Computed values

compound & case & functional & remark & initial-state Zn 1s binding-energy shift (relative to its element's mean in the defect-free film) [eV] & initial-state Zn 1s binding-energy shift (relative to the same atom without the defect) [eV] \\
\hline
amorphous InGaZnO4 of low density (5.24 g/cm³) & Zn atom (bonded to 4 O; 3.36 Å from the defect) at interstitial H (charge -1; as H on metal; nearest metals In at 1.9 Å, In at 2.1 Å, Ga at 3.1 Å, Ga at 3.1 Å and Zn at 3.4 Å) & DFT (r2SCAN) & not checked against measurements; a learned potential made the glass; usually not the lowest form at this charge; without the cell's charged background, about 0.2 eV higher per unit of positive charge; with the core hole its sign may differ & -0.09 & 0.01 \\